First-principles data

HSE06 hybrid DFT run on Fr3HI2 (space group P-3m1) finished: computed band-gap energy = 3.64 eV